formula; symmetry; case; method; net spin moment of the cell [μB]; largest spin moment on one atom [μB]
orthorhombic Ca2RbCl5; Immm, orthorhombic; neutral vacancy on the chlorine sublattice (3-fold site), 32-atom supercell; EV93; 1.03; 0.054